Simulation summary

dielectric-dependent PBE0 predicts that amorphous Nb₀.₇Si₀.₃O₁.₇₁N₀.₄₃ deposited on GaN (remark: a learned potential made the glass) has a calculated gate dielectric bandgap of 4.496 eV.
r2SCAN+rVV10 with HSE06 band edges gives an InSe/WTeSe heterobilayer a conduction-band edge of InSe above that of WTeSe of -0.126 eV.
r2SCAN+rVV10 predicts that Pbcn W2C(010) on P63mc AlN(10-10) (remark: this method failed a lab check: work of separation) has a work of separation (WoS) of 3.48 J/m2.
r2SCAN+rVV10 predicts that a P6/mmm NbB₂(101̄1)/I4̄2d CuPN₂(100) junction (remark: this method failed a lab check: work of separation) has a work of separation (WoS) of 2.33 J/m2.
a dielectric-dependent hybrid + SOC gives AgTaO₃/KNbO₃ on AgTaO₃(001) (remark: this method failed a lab check: barrier for electrons) a conduction-band edge of KNbO₃ above that of AgTaO₃ of -0.858 eV.
DFT (r2SCAN) predicts that the Zr₂Si/Si(001) metal-semiconductor junction, with Te segregation has an interfacial energy of 0.62 J/m2.
r2SCAN with HSE06's opening predicts that SiO₂(amorphous)/HfO₂(largely crystalline) with a layer of 50% Lu–50% Tl mixed oxide (remark: a learned potential made the glass) has a calculated slab bandgap of 4.229 eV.
DFT (r2SCAN) predicts that the HfOs/AlGaN₂(0001̄) metal-semiconductor junction has an interfacial energy of 1.52 J/m2.